Simulation summary

Cr1 Fe1 Se6 Sr2 in Fm-3m by LAK -> DOS within ~0.2 eV of E_F 0.529 states/eV per atom, degree of spin polarisation around E_F 34.79 %, highest spin moment of any atom 3.447 Bohr magnetons
Cr2 Hf1 N4 V1 in R3m by PBEsol -> DOS within ~0.2 eV of E_F 0.575 states/eV per atom, degree of spin polarisation around E_F 20.14 %, highest spin moment of any atom 2.349 Bohr magnetons
cubic perovskite SrTaO3 in Pm-3m, +3% biaxial strain in the (110) plane by PBEsol -> DOS within ~0.2 eV of E_F 0.235 states/eV per atom, strain energy 19.94 meV/atom, average in-plane normal stress (+ tensile, − compressive) 8.101 GPa
Ge1 Ir1 Ti1 in P-6m2 by HSE06 -> DOS within ~0.2 eV of E_F 0.489 states/eV per atom, average Fermi velocity 5.743 10⁵ m/s, G_VRH 87.41 GPa, Hill-averaged Young's modulus 231.6 GPa, ΔE (vs. Pnma phase) 29.01 meV/atom, isotropic Poisson ratio (VRH) 0.325
Mn2 Ni1 Pd1 Sb2 in R3m, +2% biaxial strain in the (0001) plane by WC -> DOS within ~0.2 eV of E_F 0.280 states/eV per atom, degree of spin polarisation around E_F 74.72 %, highest spin moment of any atom 3.719 Bohr magnetons
Hg1 Pt2 Sc1 in P4/mmm by HSE06 -> DOS within ~0.2 eV of E_F 0.330 states/eV per atom, average Fermi velocity 7.337 10⁵ m/s
Cu1 Sb3 Ti2 in P-4m2, +3.6% shear strain between [100] and [001] by LDA -> DOS within ~0.2 eV of E_F 0.744 states/eV per atom, strain energy 4.013 meV/atom, τ 1.904 GPa
Cr1 Hf6 Sn2 in P-62m, +3.6% biaxial strain in the (10-10) plane by MS1 -> DOS within ~0.2 eV of E_F 0.759 states/eV per atom, strain energy 17.30 meV/atom, average in-plane normal stress (+ tensile, − compressive) 4.402 GPa
CS2 in P63/mmc, at 1.5 GPa by LDA -> DOS within ~0.2 eV of E_F 0.579 states/eV per atom, enthalpy relative to the P42/mnm phase 1057 meV/atom
Ru4 Sb1 Sc3 in R-3m by LAK -> DOS within ~0.2 eV of E_F 0.597 states/eV per atom
Ge2 Ni2 Pd1 W1 in P4mm, +1.12% shear strain between [110] and [001] by PBEsol -> DOS within ~0.2 eV of E_F 0.770 states/eV per atom, strain energy 0.270 meV/atom, τ 0.578 GPa
Al1 Co1 Ru1 in Cmcm by PBEsol -> DOS within ~0.2 eV of E_F 0.956 states/eV per atom, degree of spin polarisation around E_F -16.34 %, highest spin moment of any atom 1.493 Bohr magnetons
cobalt digermanide (CoGe2) in P4_2/mnm by LDA -> DOS within ~0.2 eV of E_F 0.485 states/eV per atom
Au4 Sb1 Si3 in I4/mmm by r2SCAN -> DOS within ~0.2 eV of E_F 0.395 states/eV per atom
Ag5 Sb1 Sn1 in P4/mmm by optPBE-vdW -> DOS within ~0.2 eV of E_F 0.303 states/eV per atom
C4 Nb3 Ti1 in Pmm2 by r2SCAN -> DOS within ~0.2 eV of E_F 0.436 states/eV per atom
Ag2 Pt1 Ti1 in P2_1/m by BEEF-vdW -> DOS within ~0.2 eV of E_F 0.546 states/eV per atom
B2 iron monosilicide by PBEsol -> DOS within ~0.2 eV of E_F 0.353 states/eV per atom
Al5 Co1 Cu2 Ni1 Ru1 in Amm2, -1.2% uniaxial strain along [001] by PBEsol -> DOS within ~0.2 eV of E_F 0.312 states/eV per atom, highest spin moment of any atom 0.095 Bohr magnetons, strain energy 1.239 meV/atom, applied uniaxial stress (σ > 0 for tension) -2.664 GPa
Ag8 Sn1 in I4/mmm by vdW-DF2 (remark: doubtful) -> DOS within ~0.2 eV of E_F 0.261 states/eV per atom
B1 C1 Fe1 Hf1 in P4/nmm, +3% biaxial strain in the (001) plane by LDA (remark: not the ground state) -> DOS within ~0.2 eV of E_F 0.434 states/eV per atom, degree of spin polarisation around E_F -54.38 %, highest spin moment of any atom 1.238 Bohr magnetons
Fe7Pd in I4/mmm, on the lattice of Fe7Ni by LDA -> DOS within ~0.2 eV of E_F 1.325 states/eV per atom, degree of spin polarisation around E_F -6.16 %, highest spin moment of any atom 2.139 Bohr magnetons, E_MCA (positive: easy axis, negative: easy plane) 0.011 meV/atom, MAE density (easy axis if positive) 0.170 MJ/m³, m_L (most magnetic element) 0.033 Bohr magnetons
K2 N2 Ti1 in P-3m1, +1.2% biaxial strain in the (0001) plane by optB86b-vdW -> DOS within ~0.2 eV of E_F 0.475 states/eV per atom
CoPtNiSi3 in Pmm2, -3.6% uniaxial strain along [100], other dimensions held by HSE06 -> DOS within ~0.2 eV of E_F 0.350 states/eV per atom
C1 Cr2 Sn1 in R3m by r2SCAN -> DOS within ~0.2 eV of E_F 0.559 states/eV per atom, average Fermi velocity 2.908 10⁵ m/s, degree of spin polarisation around E_F 39.51 %, G_VRH 69.70 GPa, Hill-averaged Young's modulus 169.8 GPa, C11 228.6 GPa
Bi1 Cu1 In2 in R3m, at 1.5 GPa by WC -> DOS within ~0.2 eV of E_F 0.430 states/eV per atom, average Fermi velocity 9.326 10⁵ m/s
Mo2 Nb1 Ta1 in Pmmm, -2% biaxial strain in the (010) plane by WC -> DOS within ~0.2 eV of E_F 0.663 states/eV per atom, average Fermi velocity 6.910 10⁵ m/s
Cl2 O1 Ru1 in Immm, at 6 GPa by r2SCAN+rVV10 -> DOS within ~0.2 eV of E_F 0.237 states/eV per atom, average Fermi velocity 7.388 10⁵ m/s
Co2 Cu7 in P-31m by LDA -> DOS within ~0.2 eV of E_F 0.594 states/eV per atom, degree of spin polarisation around E_F -40.09 %, highest spin moment of any atom 1.408 Bohr magnetons
Au4 Pd1 Y1 in F-43m by WC -> DOS within ~0.2 eV of E_F 0.536 states/eV per atom
Ni1 P2 Si1 in P-4m2, +1% biaxial strain in the (001) plane by GAM -> DOS within ~0.2 eV of E_F 0.448 states/eV per atom, average Fermi velocity 4.613 10⁵ m/s, strain energy 1.506 meV/atom, average in-plane normal stress (+ tensile, − compressive) 1.319 GPa
S6 Ti1 V1 Zr1 in Cm by r2SCAN -> DOS within ~0.2 eV of E_F 0.205 states/eV per atom, degree of spin polarisation around E_F 90.32 %, highest spin moment of any atom 1.070 Bohr magnetons